crystal, space group, case, measured, theory, remark, result
LuAP, "P63/mmc, No. 194", (10-10) plane strained biaxially by -1%, -, PBEsol, -, strain energy per atom 2.341 meV/atom; mean biaxial stress (tension positive) -3.085 GPa
TaNbC2, "Pmm2, No. 25", -, -, PBEsol, without LO-TO splitting, highest-frequency Γ mode without LO–TO splitting 568 cm⁻¹
titanium monosilicide, "Cmmm, No. 65", -1.6% uniaxial strain parallel to [001], -, r2SCAN, -, DOS near EF (about ±0.2 eV) 0.552 states/eV per atom
Co2CuAl, "P3m1, No. 156", -, -, LAK, -, theoretical E_gap 0.00 eV
GeTaCSn, "Pmm2, No. 25", pressurized to 20 GPa, -, PBE, -, DOS near EF (about ±0.2 eV) 0.477 states/eV per atom
NiMn2Zn, "P4/mmm, No. 123", -, -, revPBE, -, total magnetic moment per atom 1.92 μB/atom
copper, "Fm-3m, No. 225", -, "bulk modulus = 137 GPa (fcc, 298 K)", r²SCAN+rVV10, -, K0 173 GPa
Pb2SSe, P4/mmm, +3% uniaxial strain along [001], -, PBEsol, without LO-TO splitting, highest-frequency Γ mode without LO–TO splitting 92 cm⁻¹
GaAl2PAs2, "P3m1, No. 156", pressurized to 2 GPa, -, PBEsol, -, atomic volume 21.5 A^3/atom
GaAlO3, "Cm, No. 8", +1% uniaxial strain parallel to [001], -, PBEsol, -, strain energy per atom 0.706 meV/atom; σ_uniaxial (tensile > 0) 2.394 GPa
SnPb3Se2Te2, Pm, -, -, HSE06@PBE, "doubtful: the step to a band edge, which was taken from another method's bands, may not hold here", theoretical E_gap 0.58 eV
Y3Sc4N7, "Cm, No. 8", -, -, revPBE, doubtful: it includes the strain energy of another functional's geometry, E_f -1.63 eV atom⁻¹
Li3In, Pm-3m, -, -, SevenNet-0 (machine-learned potential), -, K0 24 GPa
BiSbSeTe2, "C2/m, No. 12", -, -, GLLB-SC, -, theoretical E_gap 0.40 eV
RhCu2Al2, "R3m, No. 160", -, -, SevenNet-l3i5 (machine-learned potential), -, K0 148 GPa
Nb5C6, "P63/mcm, No. 193", at the lattice parameters of Nb5N6, -, r2SCAN, -, DOS near EF (about ±0.4 eV) 0.336 states/eV per atom
Mo3Mn3IrPt, "Pm, No. 6", -, -, PET-OMat-S (machine-learned potential), -, lowest optical-branch frequency at the BZ center (negative for an imaginary mode) 86.79 cm⁻¹
SiGe, "R3m, No. 160", (0001) plane strained biaxially by +0.5%, -, PET-MAD-S 1.6 (machine-learned potential), -, strain energy per atom 0.557 meV/atom; mean biaxial stress (tension positive) 0.849 GPa
In2Al3P5, "R3m, No. 160", -, -, PET-OMat-S (machine-learned potential), without LO-TO splitting, highest-frequency Γ mode without LO–TO splitting 454 cm⁻¹
Ir4Cd, "R-3m, No. 166", "under biaxial strain of +1.5% in the (0001) plane, other dimensions fixed", -, PET-OMat-S (machine-learned potential), -, strain energy per atom 12.87 meV/atom; mean biaxial stress (tension positive) 8.479 GPa
GaBN2, "P3m1, No. 156", -, -, PET-OMAD-S (machine-learned potential), -, K0 241 GPa
LaPd2Sb2, "P4/nmm, No. 129", -, -, PET-MAD-S 1.6 (machine-learned potential), -, atomic volume 22.9 A^3/atom
In4Sb3P, "P-43m, No. 215", -, -, optB88-vdW, -, E_f -0.10 eV atom⁻¹
Y5Ni2Bi, I4/mcm, -1.2% biaxial strain in the (001) plane, -, PBEsol, -, a-axis lattice constant 7.508 Å; c 13.60 Å; D_calc 6.678 g/cm3; average nearest-neighbor distance ⟨dNN⟩ 2.888 Å; shortest bond length from Ni to its first coordination sphere 2.784 Å; largest Ni–ligand distance in the first coordination shell 2.939 Å
Y3In2Al2GaN8, "Cm, No. 8", +2.4% axial strain along [100] at fixed cross-section, -, PBEsol, -, theoretical minimum direct band gap 1.406 eV
CsRbPtCl6, "F-43m, No. 216", -, -, PET-OMat-S (machine-learned potential), -, atomic volume 31.4 A^3/atom
Bi3Te2Se, "P3m1, No. 156", -, -, HSE06@PBE, "doubtful: the step to a band edge, which was taken from another method's bands, may not hold here", theoretical minimum direct band gap 0.399 eV
ScZn3C2, "P6/mmm, No. 191", -, -, PBE, doubtful, DOS near EF (about ±0.2 eV) 0.429 states/eV per atom
FePdCo2, "I4/mmm, No. 139", (001) plane strained biaxially by +2.4%, -, EAM (force field), -, atomic volume 12.4 A^3/atom
Ti4MoN5, R-3m, -, -, SCAN, -, DOS near EF (about ±0.2 eV) 0.401 states/eV per atom
K2LiVS4, "Fddd, No. 70", -, -, TPSS, -, me* 1.76 m_e
WMoN2, "Imm2, No. 44", -1% uniaxial strain parallel to [100], -, r2SCAN, -, a-axis lattice constant 2.823 Å; unit cell dimension b 11.48 Å; c 4.954 Å; D_calc 12.74 g/cm3; average nearest-neighbor distance ⟨dNN⟩ 2.166 Å; shortest bond length from Mo to its first coordination sphere 2.170 Å